DFT results

1. amorphous Nb–W–Mo (50 at.% Nb, 34 at.% W and 16 at.% Mo): r2SCAN meta-GGA (remark: a learned potential made the glass) density 11.84 g cm⁻³, ⟨CN⟩ 12.9, average bond length 2.954 angstrom, energy of formation from the elements 0.266 eV per atom
2. amorphous Fe64Ta20B16: r2SCAN meta-GGA (remark: a learned potential made the glass) density 10.21 g cm⁻³, ⟨CN⟩ 12.2, average bond length 2.574 angstrom, energy of formation from the elements 0.0340 eV per atom
3. amorphous Zn-In-O (cation ratio Zn:In = 53:47): r2SCAN+rVV10 (remark: a learned potential made the glass) density 6.319 g cm⁻³, Young modulus 103 GPa, average coordination number of the cations 4.83, average bond length 2.079 angstrom, energy of formation from the elements -1.66 eV per atom
4. amorphous Fe–Co–B (78 at.% Fe, 9 at.% Co and 13 at.% B): r2SCAN meta-GGA (remark: a learned potential made the glass) density 7.537 g cm⁻³, ⟨CN⟩ 12.4, average bond length 2.512 angstrom, energy of formation from the elements 0.0636 eV per atom